DFT results

chromium monophosphide (CrP) (P-6m2) / GGA-PBEsol / density: 5.772 g/cc / mean NN distance: 2.303 Å / unit-cell parameter a: 3.040 Å / c-axis length: 2.983 Å / minimum Cr–neighbor distance d_min: 2.303 Å; vs measured: CrP (Pnma): density 5.49 g/cm³ (theoretical density)
NbO6Pb2Sn (P4/mmm) / GGA-PBEsol / density: 8.831 g/cc / mean NN distance: 2.182 Å / unit-cell parameter a: 4.079 Å / c-axis length: 8.160 Å / average Sn-site bond length (6 nearest neighbors): 2.064 Å
AlInN2 (P3m1) / GGA-PBEsol / density: 5.463 g/cc / mean NN distance: 1.953 Å / unit-cell parameter a: 3.307 Å / c-axis length: 5.449 Å / average In-site bond length (4 nearest neighbors): 2.116 Å
CGaGeTa (R3m) / GGA-PBEsol / density: 8.652 g/cc / mean NN distance: 2.095 Å / unit-cell parameter a: 3.211 Å / mean first-shell distance at the Ta site: 1.950 Å